Computed values

With rev-vdW-DF2, we obtain for the reaction TiCp2* → Ti(Cp)* + (Cp)* on Al-terminated Al3Ti(110) a dTS(Ti-C), breaking bond of 3.64 Å, a transition-state imaginary-mode wavenumber with immobile slab atoms, sign dropped of 30 cm⁻¹, a net adsorbate charge at the transition state from Bader analysis of -0.23 e and a ZPE correction to the forward barrier of 0.01 eV.
Calculations on the reaction Ti(C2H5)I3* → TiI3* + C2H5* on Al-terminated γ-TiAl(110) with rev-vdW-DF2 yield a dTS(Ti-C), breaking bond of 3.67 Å, a transition-state imaginary-mode wavenumber with immobile slab atoms, sign dropped of 28 cm⁻¹, a net adsorbate charge at the transition state from Bader analysis of -1.57 e and a ZPE correction to the forward barrier of -0.04 eV.